{"formula": "NiSi", "sg": "Pnma", "case": "I trapped at a vacancy of Ni, I next to 5 Ni and 4 Si, one Si atom moved from its own site to a site of Ni", "xc": "r2SCAN", "QTAIM atomic charge q(I) [e]": -0.08, "Bader atomic volume of iodine [Å3]": 19.9}